Calculated properties

r²SCAN+U run on RbCe2Br6 (space group C2/c, No. 15) finished: magnetic moment per atom = 0.33 μ_B/atom
r2SCAN run on FeRh5Ga2 (space group I4/mmm, No. 139) finished: magnetic moment per atom = 0.58 μ_B/atom